Relaxed structures from a DFT study of randomly placed Mg atoms on Al sites in IrAl (Pm-3m); 11.8 per 100 lattice sites, or 24% of the Al sites

They can include metastable forms, forms that only their symmetry keeps from distorting, and reference structures, such as a clean host or a free molecule. Many lattices were held, and may come from another functional. Learned potentials proposed many of the starting structures, and made any amorphous part.

A periodic cell (81 Al, 106 Ir and 25 Mg atoms), relaxed in PBEsol with the lattice free:
212
Lattice="-0.0006 -12.0217 6.0085 3.0047 -6.0132 -12.0219 15.0298 3.0074 3.0067" pbc="T T T"
Al 4.511 -7.519 -10.499
Ir 2.999 -6.016 -9.087
Ir 6.039 -5.998 -9.062
Ir 6.043 -9.055 -9.03
Ir 3.023 -9.001 -9.042
Ir 8.993 -5.995 -8.987
Ir 12.021 -5.996 -8.976
Al 4.494 -13.525 -7.513
Al 4.488 -10.501 -7.49
Al 7.538 -10.521 -7.503
Mg 10.526 -10.52 -7.509
Mg 4.517 -7.523 -7.532
Al 7.5 -7.517 -7.485
Al 10.517 -7.536 -7.524
Al 13.539 -7.508 -7.505
Al 4.482 -4.505 -7.498
Al 7.512 -4.509 -7.5
Al 10.526 -4.512 -7.519
Al 13.523 -4.508 -7.506
Al 16.533 -4.535 -7.538
Ir 14.98 -9.023 -6.07
Ir 6.023 -6.01 -6.077
Ir 6.018 -2.996 -6.083
Ir 9.059 -3.024 -6.098
Ir 3.061 -15.086 -6.04
Ir 6.015 -15.032 -6.037
Ir 6.042 -12.063 -6.041
Ir 3.065 -12.04 -6.014
Ir 8.98 -12.022 -6.015
Ir 12.051 -12.05 -6.045
Ir 6.042 -9.059 -6.034
Ir 2.998 -9.025 -6.002
Ir 9.028 -9.02 -5.994
Ir 12.013 -8.956 -5.999
Ir 3.032 -6.035 -6.044
Ir 9.085 -6.015 -6.049
Ir 12.022 -6.001 -5.988
Ir 14.984 -5.959 -6.002
Ir 12.051 -3.025 -6.03
Ir 15.017 -3.022 -6.046
Ir 2.999 -2.931 -6.014
Al 4.508 -16.537 -4.518
Al 7.513 -16.533 -4.515
Al 4.489 -13.508 -4.496
Al 7.53 -13.527 -4.515
Mg 10.52 -13.533 -4.512
Al 13.515 -13.512 -4.512
Mg 4.512 -10.52 -4.498
Al 7.497 -10.498 -4.508
Al 10.543 -10.541 -4.507
Mg 13.543 -10.524 -4.505
Mg 16.513 -10.507 -4.496
Al 4.508 -7.512 -4.529
Mg 7.509 -7.491 -4.506
Al 10.497 -7.507 -4.501
Al 13.548 -7.53 -4.506
Mg 16.529 -7.538 -4.527
Mg 1.519 -4.528 -4.531
Mg 4.512 -4.505 -4.484
Mg 7.505 -4.508 -4.509
Al 10.492 -4.477 -4.504
Al 13.521 -4.505 -4.509
Al 16.557 -4.509 -4.485
Mg 10.504 -1.502 -4.513
Al 13.527 -1.499 -4.51
Mg 16.533 -1.498 -4.494
Ir 3.038 -15.056 -3.05
Ir 6.038 -15.051 -3.067
Ir 9.001 -15.056 -3.008
Ir 12.038 -15.063 -2.989
Ir 15.012 -15.023 -3.001
Ir 12.041 -12.054 -2.984
Ir 15.019 -12.109 -2.995
Ir 2.962 -11.999 -2.975
Ir 6.057 -12.034 -3.022
Ir 8.974 -12.026 -3.019
Ir 9.014 -9.02 -3.002
Ir 12.007 -8.959 -2.999
Ir 12.018 -5.998 -3.003
Ir 14.97 -6.007 -2.998
Ir 6.047 -2.967 -2.971
Ir 12.039 -3.02 -2.991
Ir 14.951 -3.018 -3.045
Ir 2.951 -2.938 -2.999
Ir 2.992 -9.027 -2.933
Ir 6.008 -9.032 -2.942
Ir 14.974 -8.968 -2.94
Ir 3.003 -6.062 -2.936
Ir 6.018 -6.066 -2.937
Ir 9.077 -6.013 -2.948
Ir 9.051 -3.025 -2.924
Mg 4.507 -13.511 -1.519
Al 7.495 -13.523 -1.494
Al 10.514 -13.499 -1.511
Al 13.527 -13.535 -1.503
Al 16.535 -13.511 -1.492
Al 1.494 -10.522 -1.499
Al 4.503 -10.541 -1.522
Al 7.527 -10.517 -1.507
Mg 10.522 -10.515 -1.505
Al 13.526 -10.524 -1.529
Mg 16.529 -10.524 -1.526
Al 1.501 -7.515 -1.521
Al 4.509 -7.497 -1.491
Al 7.518 -7.517 -1.519
Al 10.513 -7.533 -1.498
Al 13.517 -7.508 -1.496
Al 16.553 -7.513 -1.527
Al 1.504 -4.504 -1.534
Mg 4.505 -4.484 -1.506
Al 7.493 -4.504 -1.52
Al 10.525 -4.508 -1.499
Al 13.543 -4.501 -1.507
Mg 16.525 -4.494 -1.499
Al 1.497 -1.505 -1.504
Mg 4.502 -1.512 -1.49
Al 7.491 -1.475 -1.497
Al 10.515 -1.504 -1.521
Al 13.55 -1.501 -1.49
Ir 11.971 -0.013 -0.051
Ir 2.967 -11.973 0.032
Ir 5.996 -11.954 -0.009
Ir 8.987 -11.986 -0.029
Ir 12.065 -12.017 0.004
Ir 14.987 -12.019 -0.004
Ir 3.004 -9.007 0.023
Ir 6.002 -9.006 0.013
Ir 8.984 -8.982 0.029
Ir 12.031 -8.988 0.035
Ir 14.995 -8.998 0.042
Ir 2.999 -6.033 0.049
Ir 6.05 -6.036 0.043
Ir 9.022 -6.009 0.009
Ir 12.015 -6.011 -0.004
Ir 14.989 -6.04 0.033
Ir 6.046 -3.037 0.042
Ir 9.04 -3.035 -0.002
Ir 11.995 -3.033 -0.03
Ir 14.988 -3.03 0.022
Ir 2.974 0.023 0.012
Ir 5.981 0.025 0.037
Ir 9.05 -0.008 0.018
Ir 15.033 0.025 -0.033
Ir 2.97 -3.009 0.06
Al 1.497 -13.54 1.496
Al 4.536 -13.547 1.5
Mg 7.536 -13.541 1.494
Al 1.498 -10.515 1.502
Al 4.503 -10.514 1.502
Al 7.51 -10.539 1.524
Al 10.512 -10.545 1.482
Al 13.524 -10.517 1.497
Al 16.553 -10.541 1.476
Al 1.514 -7.517 1.505
Al 4.512 -7.502 1.505
Al 7.514 -7.51 1.511
Al 10.521 -7.512 1.498
Al 13.523 -7.514 1.506
Al 1.485 -4.508 1.508
Al 4.517 -4.506 1.487
Al 7.519 -4.482 1.531
Al 10.517 -4.508 1.498
Al 13.525 -4.484 1.5
Al 4.526 -1.51 1.49
Mg 7.515 -1.501 1.517
Al 10.518 -1.507 1.504
Mg 13.519 -1.487 1.525
Al 10.536 1.498 1.504
Mg 13.519 1.48 1.499
Ir 2.972 -11.974 2.988
Ir 5.974 -11.979 2.975
Ir 9.041 -11.988 3.031
Ir 12.039 -11.993 3.018
Ir 14.974 -11.957 2.992
Ir 3.014 -9.001 3.008
Ir 5.99 -8.976 2.981
Ir 9.042 -8.983 2.982
Ir 12.022 -9.017 3.002
Ir 15.017 -9.004 3.009
Ir 0.091 -6.044 2.977
Ir 3.032 -6.01 3.015
Ir 6.003 -6.026 2.989
Ir 9.048 -6.027 2.973
Ir 12.037 -6.022 2.982
Ir 15.027 -6.019 3.004
Ir 11.983 -3.07 2.987
Ir 15.082 -3.064 3
Ir 5.967 -3.003 3.025
Ir 9.06 -3.003 3.012
Ir 11.94 0.017 3.025
Ir 15.097 0.02 3.019
Al 1.506 -10.525 4.498
Al 4.524 -10.54 4.506
Mg 7.509 -10.51 4.511
Al 10.499 -10.524 4.507
Al 13.519 -10.524 4.528
Al 4.516 -7.509 4.508
Al 7.517 -7.511 4.53
Al 10.523 -7.515 4.501
Al 13.531 -7.518 4.5
Al 10.499 -4.508 4.53
Al 13.534 -4.48 4.528
Mg 13.527 -1.506 4.499
Ir 12.045 -6.063 5.943
Ir 0.013 -12.01 6.002
Ir 5.963 -9.011 6
Ir 9.068 -9.025 6.014
Ir 12.009 -9.006 5.977
Ir 15.038 -8.99 5.98
Ir 15.061 -6.036 5.974
Al 7.512 -10.524 7.496
Al 13.527 -7.517 7.509

A periodic cell (81 Al, 106 Ir and 25 Mg atoms), relaxed in PBEsol with the lattice free:
212
Lattice="-3.001 12.0213 6.0156 2.9997 -6.0126 12.0347 15.015 3.0093 -0.0026" pbc="T T T"
Mg 1.508 1.501 1.494
Al 4.489 1.504 1.493
Al 7.523 1.506 1.501
Mg 10.529 1.489 1.504
Al 7.511 4.512 1.5
Al 10.524 4.489 1.479
Al 13.536 4.488 1.494
Ir 3.034 -0.025 3.014
Ir 5.997 0.016 2.986
Ir -0.034 2.976 2.968
Ir 3.068 3.001 2.988
Ir 6.016 3.005 2.972
Ir 8.988 3.042 3.022
Ir 0.06 6.014 2.952
Ir 3.021 6.006 2.955
Ir 6.042 5.987 2.966
Ir 9.012 6.019 3.005
Ir 11.981 5.995 2.969
Ir 15.02 3.005 3.053
Ir 12.014 3.063 3.054
Al 1.504 -1.506 4.511
Al 4.503 -1.497 4.535
Al 1.497 1.53 4.481
Al 4.504 1.5 4.522
Al 7.514 1.509 4.501
Al 10.512 1.506 4.497
Al 13.518 1.505 4.5
Mg 1.481 4.501 4.5
Al 4.481 4.536 4.529
Al 7.517 4.51 4.522
Al 10.514 4.515 4.51
Al 13.514 4.54 4.532
Mg -1.499 7.484 4.496
Al 1.497 7.488 4.52
Mg 4.503 7.514 4.528
Al 7.494 7.514 4.503
Al 10.53 7.511 4.51
Mg 13.532 7.536 4.506
Al 7.506 10.518 4.527
Al 10.533 10.513 4.532
Ir 6.039 2.977 5.917
Ir 9.003 12.023 5.902
Ir 2.953 -0.008 5.954
Ir 6.063 -0.006 5.954
Ir 9.028 0.002 6.027
Ir 12.02 -0.003 6.042
Ir 15.005 0.001 6.028
Ir 0.015 2.97 6.033
Ir 2.988 2.972 5.974
Ir 9.05 2.974 5.989
Ir 11.995 2.968 5.998
Ir 15.026 2.968 5.995
Ir 2.957 6.014 6.017
Ir 6.066 6.011 5.951
Ir 9.041 6.021 5.984
Ir 11.966 5.999 6.005
Ir 9.002 8.961 5.964
Ir 11.983 8.986 6.042
Ir 2.956 9.084 6.034
Ir 6.025 9.053 5.998
Ir 0.026 11.999 5.994
Ir 2.995 12.042 6.029
Ir 5.942 12.033 5.973
Ir 12.045 12.046 6
Ir 0.014 6.035 6.099
Ir 0.017 9.042 6.064
Al 1.513 -1.505 7.515
Mg 4.502 -1.48 7.534
Al 7.495 -1.504 7.516
Al 10.514 -1.503 7.526
Al 1.494 1.504 7.515
Mg 4.509 1.5 7.531
Al 7.494 1.535 7.515
Al 10.518 1.504 7.544
Al 13.517 1.525 7.521
Al 1.522 4.506 7.524
Mg 4.529 4.507 7.519
Mg 7.498 4.508 7.51
Al 10.511 4.507 7.517
Mg 13.509 4.492 7.511
Al 1.524 7.521 7.53
Mg 4.509 7.503 7.507
Al 7.481 7.511 7.52
Al 10.503 7.536 7.546
Al 13.517 7.49 7.523
Al -1.525 10.537 7.525
Al 1.496 10.527 7.524
Al 4.525 10.503 7.518
Mg 7.524 10.548 7.522
Mg 10.481 10.545 7.522
Al 13.488 10.526 7.498
Mg 10.495 13.506 7.526
Ir 2.958 -3.066 9.014
Ir 6.058 -3.056 9.015
Ir 9.02 -2.998 9.028
Ir 2.888 -0.006 9.009
Ir 6.123 -0.006 9.011
Ir 9.021 -0.034 8.996
Ir 12.023 -0.008 8.982
Ir 15.03 0.016 9
Ir 0.007 2.976 9.005
Ir 2.952 3.013 9.019
Ir 9.03 2.997 9.013
Ir 12.017 2.993 9.029
Ir 15.01 2.97 9.046
Ir 9.01 6.005 9.016
Ir 11.982 5.982 8.996
Ir -0.008 6.072 8.999
Ir 0.007 9.028 9.032
Ir 12.033 9.046 9.008
Ir 6.063 3.008 9.071
Ir 2.981 6.05 9.062
Ir 6.03 6.042 9.101
Ir 5.992 9.036 9.085
Ir 8.974 8.99 9.054
Ir 2.974 9.065 9.052
Ir 5.949 12.038 9.073
Ir 9.008 12.027 9.145
Ir 12.07 12.025 9.084
Al 4.498 -4.487 10.546
Al 1.513 -1.503 10.529
Mg 4.507 -1.486 10.498
Al 7.499 -1.5 10.523
Al 10.532 -1.479 10.526
Mg 13.511 -1.501 10.526
Al 16.496 -1.504 10.522
Mg 4.502 1.471 10.502
Al 7.521 1.503 10.529
Mg 10.516 1.493 10.532
Al 13.492 1.484 10.53
Mg 1.465 4.518 10.539
Al 4.479 4.485 10.529
Al 7.508 4.511 10.531
Al 10.508 4.507 10.521
Al 13.51 4.532 10.501
Al 1.497 7.499 10.533
Al 4.498 7.519 10.511
Al 7.53 7.515 10.533
Mg 10.532 7.514 10.536
Mg 13.505 7.517 10.531
Al 4.505 10.524 10.529
Al 7.505 10.521 10.523
Al 10.514 10.492 10.513
Al 13.516 10.496 10.533
Al 1.514 1.529 10.553
Ir 2.955 -3.013 12.016
Ir 6.057 -3.009 12.019
Ir 9.009 -3.003 12.02
Ir 11.956 -2.998 12.036
Ir 15.039 -2.973 12.009
Ir 2.972 -0.032 12.044
Ir 8.999 -0.029 12.043
Ir 15.033 0.031 12.046
Ir 3.002 3.012 12.039
Ir 6.034 2.981 12.016
Ir 9.017 3.003 12.031
Ir 14.978 2.984 11.994
Ir 9.004 6.012 12.038
Ir 6.002 6.078 12.008
Ir -0.022 8.997 12.006
Ir 3.028 9.006 12.012
Ir 6.059 -0.006 12.068
Ir 12.016 0.001 12.086
Ir 12.031 3.024 12.054
Ir 11.997 5.959 12.081
Ir 14.975 5.985 12.059
Ir -0.005 6.058 12.099
Ir 2.997 6.067 12.053
Ir 6.006 9.036 12.055
Ir 8.981 9.043 12.068
Ir 11.999 9.07 12.089
Al 4.505 -1.524 13.523
Al 7.51 -1.499 13.534
Al 4.486 1.525 13.507
Al 10.508 1.507 13.515
Al 13.507 1.504 13.529
Al 1.521 4.479 13.523
Mg 4.524 4.52 13.542
Mg 7.481 4.511 13.547
Al 10.485 4.504 13.537
Al 13.522 4.507 13.539
Al 1.504 7.534 13.545
Al 4.506 7.493 13.541
Al 7.505 7.49 13.538
Al 10.508 7.505 13.518
Al 13.508 7.509 13.515
Al 13.509 10.519 13.544
Mg 1.489 1.501 13.561
Al 7.503 1.529 13.559
Al 16.512 1.533 13.553
Al 10.512 10.519 13.562
Ir 9.058 3.004 15.036
Ir 11.997 3.004 15.033
Ir 14.923 2.981 15.011
Ir 0.001 6 15.044
Ir 11.994 6.002 15.025
Ir 14.951 6.06 15.045
Ir 8.988 8.987 15.023
Ir 12.03 8.98 15.022
Ir 3.02 3.035 15.086
Ir 5.981 2.983 15.08
Ir 2.965 6.031 15.075
Ir 9.031 6.034 15.065
Ir 6.005 6.068 15.106
Al 1.502 4.477 16.546
Al 4.499 4.507 16.536
Al 7.499 4.483 16.529
Al 4.5 7.512 16.549
Al 7.505 7.521 16.55
Al 10.505 7.536 16.565
Al 13.513 7.513 16.56
Ir 0.011 6.006 17.997

A periodic cell (81 Al, 106 Ir and 25 Mg atoms), relaxed in PBEsol with the lattice free:
212
Lattice="-0.0014 -6.0141 12.0313 -9.0029 9.0212 6.0167 -12.0075 -9.0249 -3.0082" pbc="T T T"
Mg -13.537 -7.503 -1.511
Al -10.533 -7.493 -1.532
Ir -11.976 -9.043 0.014
Ir -11.999 -6.076 0.037
Ir -8.958 -6.072 -0.016
Ir -8.953 -2.967 -0.01
Ir -6.004 -3.041 -0.005
Ir -15.035 -5.984 0.06
Al -13.514 -7.52 1.505
Al -10.51 -7.503 1.524
Al -16.538 -4.509 1.531
Al -13.481 -4.51 1.478
Mg -10.501 -4.507 1.5
Al -7.526 -4.518 1.519
Al -4.483 -4.519 1.501
Al -13.51 -1.492 1.513
Al -10.504 -1.519 1.509
Al -7.5 -1.484 1.5
Al -4.499 -1.489 1.499
Al -1.5 -1.501 1.505
Mg -4.499 1.499 1.479
Ir -12.002 -9.069 2.963
Ir -8.986 -9.053 2.982
Ir -8.947 -6.078 2.955
Ir -5.973 -6.051 2.987
Ir -14.991 -5.983 2.952
Ir -12.053 -6.012 2.973
Ir -18.008 -2.964 3.009
Ir -14.989 -2.984 2.995
Ir -12.054 -2.959 3.018
Ir -5.971 -3.008 2.97
Ir -3.021 -3 3.033
Ir -8.97 -2.937 2.976
Ir -17.983 -0.012 3.042
Ir -15.029 -0.016 2.993
Ir -11.984 -0.014 2.988
Ir -9.031 -0.015 3.027
Ir -2.997 -0.048 3.047
Ir -9.029 2.982 2.979
Ir -5.983 3.035 3.025
Ir -6.002 -0.055 3.052
Al -13.513 -10.504 4.508
Al -10.516 -10.531 4.508
Mg -13.512 -7.521 4.522
Mg -10.526 -7.504 4.516
Al -7.529 -7.502 4.512
Mg -16.512 -4.531 4.52
Al -13.504 -4.539 4.515
Mg -10.48 -4.532 4.49
Mg -7.511 -4.523 4.504
Al -4.522 -4.516 4.51
Al -19.51 -1.496 4.517
Al -16.507 -1.528 4.513
Al -13.508 -1.484 4.512
Al -10.502 -1.529 4.529
Al -7.5 -1.526 4.51
Al -4.5 -1.517 4.51
Al -1.498 -1.51 4.503
Al -16.49 1.5 4.511
Mg -13.516 1.499 4.509
Al -10.524 1.525 4.516
Al -7.503 1.524 4.482
Al -4.501 1.509 4.511
Al -13.481 4.48 4.495
Mg -10.486 4.509 4.537
Mg -7.529 4.513 4.516
Ir -12.059 -11.992 5.998
Ir -8.987 -9.048 6.034
Ir -5.973 -6.044 6.032
Ir -18.014 -2.961 6.017
Ir -14.989 -2.98 6.037
Ir -12.054 -3.008 6.01
Ir -8.969 -2.989 6.033
Ir -5.968 -2.998 6.021
Ir -3.005 -3.025 6.005
Ir -0.058 -2.973 6.014
Ir -3.003 -0.054 5.977
Ir -18.012 0.003 6.013
Ir -15.037 -0.023 6.039
Ir -12.005 -0.005 6.008
Ir -8.981 0.011 5.979
Ir -6.022 -0.033 5.995
Ir -8.987 2.923 6.041
Ir -15.028 3.027 6.04
Ir -12.035 2.977 6.046
Ir -6.027 2.977 5.999
Ir -12.063 6.039 6.021
Ir -8.977 6.079 6.047
Ir -8.992 8.991 6.019
Ir -15.008 -9.076 6.068
Ir -11.997 -9.069 6.058
Ir -14.983 -5.98 6.107
Ir -12.02 -5.985 6.102
Ir -8.972 -6.047 6.098
Al -10.509 -10.551 7.539
Al -13.503 -10.522 7.538
Al -16.511 -7.522 7.505
Al -13.504 -7.513 7.509
Al -10.505 -7.513 7.506
Al -7.502 -7.528 7.524
Al -4.502 -7.538 7.519
Al -16.534 -4.511 7.508
Al -10.503 -4.488 7.499
Al -7.502 -4.518 7.5
Al -4.5 -4.516 7.536
Al -1.483 -4.511 7.519
Al -19.514 -1.528 7.521
Al -16.512 -1.507 7.514
Al -13.485 -1.508 7.519
Mg -10.503 -1.506 7.518
Al -7.524 -1.506 7.533
Al -4.501 -1.486 7.514
Al -16.5 1.49 7.512
Al -13.504 1.496 7.499
Al -10.506 1.499 7.541
Al -7.473 1.496 7.517
Mg -4.47 1.52 7.521
Mg -10.5 4.508 7.504
Al -7.505 4.499 7.524
Al -13.502 -4.503 7.559
Ir -12.002 -12.027 8.965
Ir -8.965 -12.026 9.018
Ir -15.028 -8.98 9.014
Ir -12.003 -8.96 8.986
Ir -8.988 -9.001 8.998
Ir -17.96 -6.058 9.04
Ir -15.021 -6.026 9.031
Ir -11.973 -6.024 9.032
Ir -9.004 -6.019 9.046
Ir -6.032 -6.042 8.994
Ir -2.989 -6.029 8.994
Ir -9.006 -3.074 9.025
Ir -17.964 -2.969 9.026
Ir -15.026 -2.982 9.002
Ir -12.008 -3.008 9.028
Ir -6.007 -3.019 8.958
Ir -2.988 -2.996 8.973
Ir -15.012 -0.004 9.024
Ir -12.065 -0.006 9.023
Ir -8.982 0.018 8.991
Ir -5.995 -0.007 9.02
Ir -12.053 3.011 9.035
Ir -8.985 2.985 9.007
Ir -9.008 6.055 9.027
Ir -6.028 -9.007 9.051
Ir -6.024 2.981 9.06
Mg -13.488 -10.532 10.529
Mg -10.528 -10.522 10.548
Al -7.531 -10.533 10.53
Al -16.501 -7.523 10.537
Al -13.508 -7.508 10.533
Al -10.509 -7.534 10.534
Al -7.511 -7.523 10.522
Al -4.505 -7.507 10.523
Mg -19.509 -4.513 10.532
Al -16.512 -4.513 10.529
Mg -13.511 -4.512 10.54
Al -10.526 -4.508 10.532
Mg -4.508 -4.515 10.535
Al -1.504 -4.506 10.544
Al -16.51 -1.498 10.524
Al -13.505 -1.53 10.547
Al -10.48 -1.484 10.505
Mg -7.511 -1.501 10.52
Al -4.53 -1.52 10.519
Al -13.487 1.503 10.527
Mg -10.511 1.499 10.526
Al -7.526 1.502 10.538
Al -10.482 4.484 10.503
Al -7.482 -4.487 10.552
Mg -7.507 4.512 10.556
Ir -17.962 -6.059 12.044
Ir -6.035 -6.101 11.998
Ir -2.974 -6.086 11.998
Ir -9.036 -6.032 12.006
Ir -17.973 -2.962 12.025
Ir -15.054 -3.007 12.028
Ir -11.968 -3 12.026
Ir -9.055 -3.011 12.022
Ir -6.009 -2.952 12.025
Ir -3.004 -2.941 11.963
Ir -15.032 0.024 11.997
Ir -12.016 -0.001 12.029
Ir -15.035 -8.994 12.057
Ir -12.036 -8.939 12.056
Ir -15.021 -6.026 12.069
Ir -11.988 -6.015 12.065
Ir -9.005 -0.011 12.077
Ir -5.984 0.028 12.057
Ir -12.033 3.037 12.053
Ir -9.034 2.984 12.063
Al -16.514 -7.526 13.546
Mg -19.508 -4.517 13.505
Al -16.533 -4.507 13.537
Al -13.504 -4.483 13.538
Al -10.483 -4.512 13.533
Mg -7.483 -4.518 13.528
Al -16.494 -1.502 13.536
Mg -13.517 -1.503 13.535
Al -7.509 -1.528 13.537
Al -4.478 -1.52 13.535
Al -10.514 1.499 13.515
Al -7.505 1.525 13.539
Al -10.526 -1.504 13.558
Ir -15.052 -3.005 15.043
Ir -11.991 -3.032 15.016
Ir -12.016 0.045 15.045
Ir -9.003 0.039 14.995
Ir -5.986 0.02 15.017
Ir -9.057 2.968 15.05
Al -10.498 1.474 16.547
Al -7.505 1.506 16.542
